Calculated properties

We ran r2SCAN+rVV10 on Cu₃AgMo₂Te₈ (F222) and found that its mean nearest-neighbour (NN) distance of silver for a coordination number of 6 is 2.819 Å.